Calculations on the (101) surface of MnIr2Al3 (space group P4/mmm) (11.2 Å film) with mBEEF yield a net spin moment of 0.5 μ_B/atom.